VSn₂ (P6₄22, #181), (0001) slab, thickness t = 7.3 Å
functional: HSE06
density of states within about 0.2 eV of the Fermi energy: 0.392 states/eV per atom
spin polarisation near the Fermi level: -38.21 %
maximum site-projected spin moment: 2.739 μ_B

Fe₃Pt (R3̄m, #166), (0001) slab, thickness t = 3.4 Å
functional: PBEsol
density of states within about 0.2 eV of the Fermi energy: 1.058 states/eV per atom
spin polarisation near the Fermi level: -62.94 %
maximum site-projected spin moment: 2.966 μ_B

WIr₃, (100) film, film thickness ca. 9 Å, {0001} surface in the underlying hexagonal setting, Ni substitution at the outermost Ir positions
functional: HISS
density of states within about 0.2 eV of the Fermi energy: 0.519 states/eV per atom

VTa₂NbC₄ (R3̄m, #166)
functional: PBEsol
density of states within about 0.2 eV of the Fermi energy: 0.379 states/eV per atom
modulus of rigidity (Hill average): 223.0 GPa
Young's modulus (Voigt–Reuss–Hill average): 545.5 GPa
c11: 612.7 GPa
c12: 174.9 GPa
c13: 201.2 GPa

LaY₄Al₅ (P4/mmm, #123), (1 1 0) slab, thickness t = 10.2 Å
functional: rev-vdW-DF2
density of states within about 0.2 eV of the Fermi energy: 0.580 states/eV per atom

La₂AuGe, (110) film, film thickness ~10 Å, plane indexed on the ordered lattice
functional: r2SCAN
density of states within about 0.2 eV of the Fermi energy: 0.834 states/eV per atom

MnAl₂Ge (Cmcm, #63), (0 0 1) slab, thickness t = 11.8 Å
functional: PBEsol
density of states within about 0.2 eV of the Fermi energy: 0.411 states/eV per atom
spin polarisation near the Fermi level: -44.65 %
maximum site-projected spin moment: 0.690 μ_B

CrAl (P4/nmm, #129)
functional: PBEsol
density of states within about 0.2 eV of the Fermi energy: 0.532 states/eV per atom
Fermi velocity averaged over the Fermi surface: 3.408 10⁵ m/s

Zr3MoC2N2 (Cm)
functional: r²SCAN+SOC
density of states within about 0.2 eV of the Fermi energy: 0.391 states/eV per atom

CrNi₄ (I4/m, #87), (1 1 0) slab, thickness t = 7.8 Å
functional: optB88-vdW
density of states within about 0.2 eV of the Fermi energy: 1.564 states/eV per atom

Ba2CuO4 (I4/mmm)
functional: r²SCAN+D3(BJ)-ATM
density of states within about 0.2 eV of the Fermi energy: 0.419 states/eV per atom

Sc3BiTe2 (Immm), (001) surface, 12.4 Å film
functional: r²SCAN+SOC
density of states within about 0.2 eV of the Fermi energy: 0.810 states/eV per atom

LaY₄Ag (P4/mmm, #123), (1 0 1) slab, thickness t = 10.4 Å
functional: r²SCAN+SOC
density of states within about 0.2 eV of the Fermi energy: 1.437 states/eV per atom

Mg₂PdBi (P4/mmm, #123)
functional: PBEsol
density of states within about 0.2 eV of the Fermi energy: 0.395 states/eV per atom

μ-phase Ta₆Ni₇, (101̄1) slab, thickness t = 8.2 Å
functional: r²SCAN+rVV10
density of states within about 0.2 eV of the Fermi energy: 0.995 states/eV per atom

Y4PtZn2Al (R-3m)
functional: LDA
density of states within about 0.2 eV of the Fermi energy: 0.550 states/eV per atom

Mg2Y2Cu (Ibam), (100) surface, 9.5 Å film
functional: PBEsol
density of states within about 0.2 eV of the Fermi energy: 1.167 states/eV per atom

Cd5HgO6 (C2/m), (010) surface, 15.0 Å film
functional: LDA
density of states within about 0.2 eV of the Fermi energy: 0.176 states/eV per atom

Au₄Al (P2₁3, #198), (0 0 1) slab, thickness t = 13.8 Å
functional: N12
density of states within about 0.2 eV of the Fermi energy: 0.330 states/eV per atom

Mn₄RhCo₃ (I4/mmm, #139), (1 0 0) slab, thickness t = 6.1 Å
functional: r2SCAN
density of states within about 0.2 eV of the Fermi energy: 0.522 states/eV per atom
spin polarisation near the Fermi level: -1.91 %
maximum site-projected spin moment: 3.824 μ_B

ScPtAgIn (F4̄3m, #216), (1 1 0) slab, thickness t = 9.3 Å
functional: HSE06
remark: doubtful
density of states within about 0.2 eV of the Fermi energy: 0.420 states/eV per atom

Nb₂Fe (I4/mmm, #139)
functional: PBEsol
density of states within about 0.2 eV of the Fermi energy: 0.862 states/eV per atom
Fermi velocity averaged over the Fermi surface: 3.831 10⁵ m/s
spin polarisation near the Fermi level: 33.10 %
modulus of rigidity (Hill average): 43.47 GPa
Young's modulus (Voigt–Reuss–Hill average): 121.6 GPa
c11: 259.2 GPa

Sc₂NO (C2/c, #15), (0 0 1) slab, thickness t = 4.4 Å
functional: HSE06
density of states within about 0.2 eV of the Fermi energy: 0.455 states/eV per atom

TiMnS₄ (P2/m, #10), sheet, 2-layer
functional: rVV10
density of states within about 0.2 eV of the Fermi energy: 0.198 states/eV per atom
spin polarisation near the Fermi level: -44.35 %
maximum site-projected spin moment: 2.713 μ_B